First-principles data

Calculations on an O atom (bonded to 2 In, 1 Ga and 1 Zn; 2.99 Å from the defect) at an O vacancy holding two H (charge +2; as one H on metal and a hydroxyl; the missing O was bonded to 1 In, 1 Ga and 1 Zn; nearest metals Ga at 1.8 Å, In at 2.4 Å, Zn at 2.5 Å, Zn at 3.0 Å and Ga at 3.6 Å) in am-InGaZnO4 with HSE06 on r2SCAN geometries (remark: such values missed their lab check; a learned potential made the glass) yield an electric quadrupole coupling constant C_Q of the O-17 nucleus of -2.12 MHz.